Computed values

Zr4Bi3 in I-43d, No. 220, tin substituting for bismuth (Sn_{Bi}), 1 in every 12 substituted | PBEsol | electronic density of states near the Fermi level (within about 0.4 eV) 0.758 states/eV per atom
Ta2Si in I4/mcm, No. 140, lead substituting for tantalum (Pb_{Ta}), 1 in every 16 substituted | r²SCAN+rVV10 | electronic density of states near the Fermi level (within about 0.4 eV) 0.529 states/eV per atom
TiRh2Al8 in Immm, No. 71 | r²SCAN | electronic density of states near the Fermi level (within about 0.4 eV) 0.338 states/eV per atom
Ag3SbTe4 in C2/m, No. 12, bismuth substituting for tellurium (Bi_{Te}) (next to 4 Ag and 2 Sb), 1 in every 12 substituted | r²SCAN | electronic density of states near the Fermi level (within about 0.4 eV) 0.411 states/eV per atom
Ni3In2Se2 shandite | optB86b-vdW | electronic density of states near the Fermi level (within about 0.4 eV) 0.518 states/eV per atom
W3SiO8 in C222, No. 21 | r²SCAN | electronic density of states near the Fermi level (within about 0.4 eV) 0.251 states/eV per atom | E_mix (ref. WO2 and SiO2, both I41/amd) 68.80 meV per atom
Ca3RhZn3 in P-1, No. 2, gallium substituting for zinc (Ga_{Zn}) (3-fold site), 1 in every 12 substituted | PBEsol | electronic density of states near the Fermi level (within about 0.4 eV) 0.608 states/eV per atom
MgRhPdZn in F-43m, No. 216, calcium substituting for magnesium (Ca_{Mg}), 1 in every 8 substituted | r²SCAN+SOC | electronic density of states near the Fermi level (within about 0.4 eV) 0.293 states/eV per atom
MgVCo2 in P4/mmm, neutral Co-on-V antisite, 32-atom cell | r²SCAN+rVV10 (remark: doubtful) | electronic density of states near the Fermi level (within about 0.4 eV) 0.549 states/eV per atom | spin polarisation of the electronic states near the Fermi level 19.01 % | net spin magnetisation per cell 14.25 Bohr magnetons | maximum local spin moment 2.163 Bohr magnetons
Mg6AuBi2 in P-62m, No. 189, neutral gold antisite on the bismuth site (Au_{Bi}), supercell of 27 atoms | PBEsol+SOC | electronic density of states near the Fermi level (within about 0.4 eV) 0.335 states/eV per atom
Pd2In3 in P-3m1, No. 164, yttrium substituting for indium (Y_{In}) (11-fold site), 1 in every 18 substituted | OFR2 | electronic density of states near the Fermi level (within about 0.4 eV) 0.306 states/eV per atom
Sr2Fe3O3S2 in Pbam, neutral Sr vacancy, 40-atom cell | r²SCAN | electronic density of states near the Fermi level (within about 0.4 eV) 0.305 states/eV per atom | spin polarisation of the electronic states near the Fermi level -51.47 % | net spin magnetisation per cell 47.58 Bohr magnetons | maximum local spin moment 3.574 Bohr magnetons
K2TaSnO6 in Fm-3m, No. 225, neutral potassium vacancy (V_{K}), supercell of 30 atoms | HSE06 | electronic density of states near the Fermi level (within about 0.4 eV) 0.462 states/eV per atom
MgLa2YCo in P4/mmm, No. 123 | HSE06 | electronic density of states near the Fermi level (within about 0.4 eV) 0.977 states/eV per atom
LaZnHfAs3 in P2_1/m, No. 11, neutral lanthanum vacancy (V_{La}), supercell of 24 atoms | r²SCAN | electronic density of states near the Fermi level (within about 0.4 eV) 0.299 states/eV per atom
PdIn6 in P4/mmm | r²SCAN+SOC | electronic density of states near the Fermi level (within about 0.4 eV) 0.429 states/eV per atom
LaHfGe3 in P63/mmc, neutral La vacancy, 30-atom cell | PBEsol | electronic density of states near the Fermi level (within about 0.4 eV) 0.441 states/eV per atom
LaNiIn in P31m, No. 157, zinc substituting for indium (Zn_{In}), 1 in every 9 substituted | r²SCAN+SOC | electronic density of states near the Fermi level (within about 0.4 eV) 0.688 states/eV per atom
Zr4InN2 in Cmcm, No. 63, cadmium substituting for indium (Cd_{In}), 1 in every 4 substituted | r²SCAN+D3(BJ)-ATM | electronic density of states near the Fermi level (within about 0.4 eV) 0.362 states/eV per atom
WSTe in F-43m, No. 216 | LDA | electronic density of states near the Fermi level (within about 0.4 eV) 0.660 states/eV per atom
Ba2AgZn4Ge3 in P-4m2, No. 115, neutral silver vacancy (V_{Ag}), supercell of 40 atoms | MS-PBEl | electronic density of states near the Fermi level (within about 0.4 eV) 0.312 states/eV per atom
MnFeNi6 in P4/mmm, No. 123 | HSE06 | electronic density of states near the Fermi level (within about 0.4 eV) 0.203 states/eV per atom | spin polarisation of the electronic states near the Fermi level 5.58 % | maximum local spin moment 3.945 Bohr magnetons
Ag5Al7 in Pm, No. 6, neutral silver vacancy (V_{Ag}) (site 3 of 4), supercell of 24 atoms | MS-B86bl | electronic density of states near the Fermi level (within about 0.4 eV) 0.298 states/eV per atom
Y9In3N2 in P-3m1, No. 164, oxygen substituting for nitrogen (O_{N}), 1 in every 4 substituted | HSE06 | electronic density of states near the Fermi level (within about 0.4 eV) 0.649 states/eV per atom
Ag3Zn4Al2 in C2/m, neutral Ag vacancy (next to 2 Ag, 3 Al and 7 Zn), 36-atom cell | r²SCAN | electronic density of states near the Fermi level (within about 0.4 eV) 0.299 states/eV per atom
NpOSe in P4/nmm, No. 129, antimony substituting for selenium (Sb_{Se}), 1 in every 8 substituted | HSE06 (remark: doubtful) | electronic density of states near the Fermi level (within about 0.4 eV) 0.257 states/eV per atom | spin polarisation of the electronic states near the Fermi level 11.98 %
CuCo2Te4 in I4_1/amd, No. 141, antimony substituting for tellurium (Sb_{Te}), 1 in every 16 substituted | r²SCAN | electronic density of states near the Fermi level (within about 0.4 eV) 0.351 states/eV per atom
TaRu6Al5 in Cmmm, No. 65 | HSEsol | electronic density of states near the Fermi level (within about 0.4 eV) 0.488 states/eV per atom
HfZrTiSe6 in Cm, No. 8 | LDA | electronic density of states near the Fermi level (within about 0.4 eV) 0.243 states/eV per atom
LaAlGe in P63/mmc, Sr substituting for La (site 1 of 2), 1 in 12 | r²SCAN+SOC | electronic density of states near the Fermi level (within about 0.4 eV) 0.344 states/eV per atom
Mg2Pd4In3 in P-3m1, No. 164, neutral magnesium antisite on the palladium site (Mg_{Pd}) (8-fold site), supercell of 36 atoms | r²SCAN | electronic density of states near the Fermi level (within about 0.4 eV) 0.317 states/eV per atom
La2IrPd in Fm-3m, No. 225, iron substituting for iridium (Fe_{Ir}), 1 in every 8 substituted | r²SCAN (remark: doubtful: the run may have ended in a false, metastable or unconverged electronic or spin state) | electronic density of states near the Fermi level (within about 0.4 eV) 0.642 states/eV per atom | spin polarisation of the electronic states near the Fermi level -15.65 % | net spin magnetisation per cell 1.265 Bohr magnetons | maximum local spin moment 2.551 Bohr magnetons